First-principles data

| formula | symmetry | case | theory | remark | result |
|---|---|---|---|---|---|
| Zn2PBr | I-42d | Sb substituting for P, 1 in 10 | HSE06 | - | calculated largest spacing between adjacent energy levels near the Fermi level 2.478 eV; calculated electronic gap between occupied and empty levels 2.478 eV |
| IrIn3 | No. 63 | (001)-oriented surface, t_film = 8.7 Å | optPBE-vdW | doubtful: it includes the strain energy of another functional's geometry | surface energy 0.8 J/m^2 |
| SrBe2P2 | No. 139 | (101)-oriented surface, t_film = 10.5 Å | LDA | doubtful: it includes the strain energy of another functional's geometry | surface energy 0.9 J/m^2 |
| MgTi2Pd9 | P4/mmm | neutral Ti vacancy, 48-atom cell | r²SCAN | - | avg. 1NN radial relaxation around the defect (+ outward, − inward) 0.010 Å; greatest distance moved by any host atom 0.078 Å |
| SrAgAl6 | No. 123 | neutral Al-site vacancy (V(Al)) (5-fold site), 32 atoms per supercell | r²SCAN | - | density of states N(E) averaged over approximately EF ± 0.4 eV 0.264 states/eV per atom |
| isoferroplatinum (FePt3) | - | Rh-on-Fe substitution (Rh(Fe)), substitution level 1/8 | GGA-PBEsol | not the ground state | density of states N(E) averaged over approximately EF ± 0.4 eV 1.093 states/eV per atom; spin polarization near the Fermi level -29.67 %; total spin moment ms of the cell 28.85 μ_B; highest spin magnetic moment among all atomic sites 3.304 μ_B |
| In5Ga2P2As5 | No. 8 | - | r²SCAN | - | calculated electronic gap between occupied and empty levels 0.101 eV |
| Cu2ZrTe3 | No. 12 | - | GGA-PBEsol | - | volume per atom 24 Å³/atom |
| WSO2 | No. 65 | - | vdW-DF2 | - | density of states N(E) averaged over approximately EF ± 0.4 eV 0.287 states/eV per atom |
| BSe | - | Si-on-B substitution (Si(B)) in a sheet, substitution level 1/32 | r2SCAN+D3(BJ)-ATM | doubtful | electron work function 3.2 eV |
| La4ZrSc3Bi2Sb2 | No. 5 | - | r²SCAN | - | ρ_calc 6.801 g/cm^3; mean NN distance 3.156 Å; unit-cell parameter a 6.450 Å; b-axis length 16.94 Å; lattice parameter c 6.449 Å; ∠(a, c) of the conventional cell 90.51 ° |
| Sc2GaTe | Cmcm | (010) surface, 11.0 Å film | r²SCAN | - | surface energy 0.2 J/m^2 |